* amorphous Si3N4, surface groups: 4.3 NH2/nm² + 4.3 NH/nm², reaction N-H* + Ru(EtCp)(dmpd) → N-Ru(dmpd)* + EtCpH (Ru(EtCp)(dmpd) = (2,4-dimethylpentadienyl)(ethylcyclopentadienyl)ruthenium) at a full inhibitor layer of acetic acid (bound by AcOH + NH2* → C2H3O2* + NH3; 4.3 per nm²), less one molecule per cell,, in-plane cell area 1.16 nm², pressure of the gas 10 Pa: transition-state theory on ωB97M-V//r2SCAN+rVV10 (remark: not checked against measurements; a spectator ligand has slipped on or left its metal; its edge-sharing tetrahedra may be unusually reactive; one patch of a glass that a learned potential made; the slab has a lower form; with estimated vibrations) base-10 logarithm of the reverse rate coefficient in s⁻¹ at 250 °C 10.6
* TiN(111), with a full layer of O in the places of the next N, and H on one O in three, carrying the product of O-H* + Ru(dmbd)(CO)3 → O-Ru(CO)3(dmbd·H)*, reaction Ru(CO)3(dmbd·H)* + H2 → Ru(CO)2(dmbd·H)(H2)* + CO, in-plane cell area 0.93 nm², pressure of the gas 10 Pa: transition-state theory on r2SCAN+rVV10 (remark: not checked against measurements; a structure isn't fully relaxed) base-10 logarithm of the reverse rate coefficient in s⁻¹ at 250 °C 11.2, Arrhenius desorption energy E_des of the gaseous product, T = 250 °C 0.25 eV, log10 of the frequency factor for desorption of the gaseous product in s⁻¹ at 250 °C 14.4, common logarithm of k_des in s⁻¹ for the volatile product at 250 °C 12.0
* adsorbate-free (111) surface of CoSi2 whose outermost trilayer is Si-Co-Si, reaction RuO4 → RuO3* + O* (with further changes of bonds), in-plane cell area 1.10 nm², pressure of the gas 10 Pa: transition-state theory on optB88-vdW//r2SCAN+rVV10 (remark: r2SCAN+rVV10 missed its lab check on sticking probabilities; a higher saddle may lie on the way; a structure isn't fully relaxed; other bonds change too) base-10 logarithm of the reverse rate coefficient in s⁻¹ at 250 °C 2.4, log10 γ (γ = reaction probability per collision) at 250 °C 0.0
* (0001) surface of wurtzite CoO bearing 5.7 bridging OH groups per square nanometre, representing cobalt native oxide, reaction [C4H9O3P]H* + HfCl4 → [C4H9O3P]HfCl3* + HCl at a full inhibitor layer of butylphosphonic acid (bound by BuPO3H2 → PC4H10O3* + H*; 2.8 per nm²), in-plane cell area 1.40 nm², pressure of the gas 10 Pa: transition-state theory on HSE06-D3(BJ)//r2SCAN+rVV10 (remark: not checked against measurements; a chelated product may be lower; from a constrained structure, not a true saddle; the rate leaves out the wait in a deeper state, so may be far too fast; the top is only an upper limit; the top may be a constrained point on the way into the layer; with estimated vibrations) base-10 logarithm of the reverse rate coefficient in s⁻¹ at 250 °C 3.5
* pristine W(110), reaction MoOCl4 → MoOCl3* + Cl* at a full inhibitor layer of butanethiol (bound by BuSH → C4H9S* + ½ H2; 6.1 per nm²), in-plane cell area 1.48 nm², pressure of the gas 10 Pa: transition-state theory on optB88-vdW//r2SCAN+rVV10 (remark: not checked against measurements; each molecule is taken to wait as the bound ion; from a constrained structure, not a true saddle; the inhibitors move aside, over an unknown barrier; the top may be a constrained point on the way into the layer; with estimated vibrations) base-10 logarithm of the reverse rate coefficient in s⁻¹ at 400 °C 2.9
* bare W-terminated WC(0001), reaction Ru(tmm)(CO)3 → C7H5O3Ru* + H* (by C-H scission; Ru(tmm)(CO)3 = tricarbonyl(trimethylenemethane)ruthenium), in-plane cell area 0.88 nm², pressure of the gas 10 Pa: transition-state theory on optB88-vdW//r2SCAN+rVV10 (remark: r2SCAN+rVV10 missed its lab check on sticking probabilities; with estimated vibrations) base-10 logarithm of the reverse rate coefficient in s⁻¹ at 250 °C 3.5, log10 γ (γ = reaction probability per collision) at 250 °C 0.0
* pristine Cu(100), reaction Ru(tmm)(CO)3 → Ru(tmm)(CO)2* + CO* (Ru(tmm)(CO)3 = tricarbonyl(trimethylenemethane)ruthenium), in-plane cell area 1.01 nm², pressure of the gas 10 Pa: transition-state theory on r2SCAN+rVV10 (remark: this method missed its lab check on sticking probabilities; a higher saddle may lie on the way) base-10 logarithm of the reverse rate coefficient in s⁻¹ at 250 °C 3.5
* F-terminated amorphous Al2O3 (7.2 F nm⁻²), reaction Hf(OtBu)4 → Hf(OtBu)3* + OtBu* (Hf(OtBu)4 = tetrakis(tert-butoxo)hafnium), in-plane cell area 2.22 nm², pressure of the gas 10 Pa: transition-state theory on optB88-vdW//r2SCAN+rVV10 (remark: r2SCAN+rVV10 missed its lab check on sticking probabilities; a higher saddle may lie on the way; an unconfirmed saddle; one patch of a glass that a learned potential made; the slab has a lower form; with estimated vibrations) base-10 logarithm of the reverse rate coefficient in s⁻¹ at 250 °C -1.3, log10 γ (γ = reaction probability per collision) at 250 °C 0.0
* uncovered cubic TaN(100) in a distorted form, reaction HfCp(OMe)3 → C8H13HfO3* + H* (by C-H scission, on the surface's metal atoms; HfCp(OMe)3 = (cyclopentadienyl)trimethoxohafnium), in-plane cell area 1.54 nm², pressure of the gas 10 Pa: transition-state theory on r2SCAN+rVV10 (remark: this method missed its lab check on sticking probabilities; a structure isn't fully relaxed; its electronic state is in doubt; the ideal slab's distortion is peculiar to this cell; with estimated vibrations) base-10 logarithm of the reverse rate coefficient in s⁻¹ at 250 °C -1.1
* pristine Mo(110), reaction Mo(CO)6 → Mo(CO)5* + CO* at a full inhibitor layer of hexafluoroacetylacetone (enol) (bound by Hhfac → C5HO2F6* + ½ H2; 2.6 per nm²), less one molecule per cell,, in-plane cell area 1.54 nm², pressure of the gas 10 Pa: transition-state theory on rev-vdW-DF2//r2SCAN+rVV10 (remark: not checked against measurements; from a constrained structure, not a true saddle; the top may be a constrained point on the way into the layer; with estimated vibrations) base-10 logarithm of the reverse rate coefficient in s⁻¹ at 250 °C -14.1, log10 γ (γ = reaction probability per collision) at 250 °C -4.3
* pristine Ru(0001), reaction Ru(cymene)(chd) → C16H21Ru* + H* (by C-H scission; Ru(cymene)(chd) = (1,3-cyclohexadiene)(p-cymene)ruthenium) at a full inhibitor layer of bis(dimethylamino)dimethylsilane (bound by SiMe2(NMe2)2 → SiC6H17N2* + ½ H2; 1.9 per nm²), less one molecule per cell,, in-plane cell area 1.57 nm², pressure of the gas 10 Pa: transition-state theory on optB88-vdW//r2SCAN+rVV10 (remark: not checked against measurements; a spectator ligand has slipped on or left its metal; from a constrained structure, not a true saddle; the top may be a constrained point on the way into the layer; with estimated vibrations) base-10 logarithm of the reverse rate coefficient in s⁻¹ at 250 °C -0.8
* bare Ta(110), reaction RuO4 → Ru* + O* + O* + O* + O* (in which further bonds part too), 1.23 nm² cell, gas at 10 Pa: transition-state theory on optB88-vdW//r2SCAN+rVV10 (remark: r2SCAN+rVV10 missed its lab check on sticking probabilities; a higher saddle may lie on the way; a lower, reacted state exists; a structure isn't fully relaxed; other bonds change too) base-10 logarithm of the reverse rate coefficient in s⁻¹ at 250 °C -11.9, log10 γ (γ = reaction probability per collision) at 250 °C 0.0